Simulation summary

Q: What does r²SCAN+rVV10 give for N-covered Ru(10-10) at a coverage of 17.4 N atoms/nm², starting from the clean surface (0.92 nm² surface cell) (remark: a rebuilt layer, which a real surface needn't reach; from a provisional projection; r2SCAN+rVV10's magnetism here may be an artefact)?
A: The mean Ru–Ru back-bond ICOHP before modification (intact bonds, lifted surface Ru bonded to 3 added N) is -1.68 eV and the ⟨ICOHP⟩ of intact backbonds to Ru after modification (lifted surface Ru bound to 3 added N) is -0.83 eV.